Calculated properties

| formula | case | theory | remark | result |
|---|---|---|---|---|
| adsorbate-free amorphous HfO2 | reaction Hf(NMe2)4 → Hf(NMe2)3* + NMe2* (dissociative adsorption), computational cell spanning 1.19 nm^2 | HSE06-D3(BJ)//r2SCAN+rVV10 | r2SCAN+rVV10 missed its lab check on barriers; a higher saddle may lie on the way; one patch of a glass that a learned potential made; the saddle covers only a later part of the step; the saddle may be that of another motion | activation barrier (from the start of the path) 0.92 eV; ΔE_TS (vs. separated reactants) -3.16 eV; ΔE‡_rev 0.17 eV |
| Si(100)-(2×1) slab fully Cl-capped at the dimers, one Cl per dimer atom | etch step Cl2(g) → Cl (held as an anion, near the surface but with no covalent bond to it) + Cl (on the site's own Si and its neighbour Si), with the surface's Si-Si parted (the first reaction of Cl2 near the Si-Si back bond of (*Si)2(*SiCl)SiCl), in-plane supercell area: 1.18 nm2 | HSE06-D3(BJ)//r2SCAN+rVV10 | r2SCAN+rVV10 missed its lab check on barriers; another bond may react more easily | barrier height measured from the adsorbed state 0.79 eV; ΔE_TS (relative to the separated reactants) 0.59 eV; backward reaction barrier 0.64 eV; E_a,overall (largest rise from any state to a later one) 0.79 eV |